PBEsol+DMFT at 600 K with U = 3.8 eV predicts that layered perovskite distrontium ruthenate (u: 3.8, double counting: following, bands: pbesol, kelvin: 600) has a DMFT magnetic-ion character of the band-edge states (lesser of the two edge values, 0 if there is no gap or a broad band defines it) of 0.00 %.

r2SCAN+rVV10 gives SiPN3 [Cc] an elastic shear modulus of 116 GPa and an elastic modulus of 274 GPa.

r2SCAN+rVV10 predicts that Ti2AsTe2 [R-3m] has a bulk modulus of 44 GPa.

r2SCAN meta-GGA gives TiAs12O20 [#197] a formation energy from the elements of -1.26 eV atom⁻¹.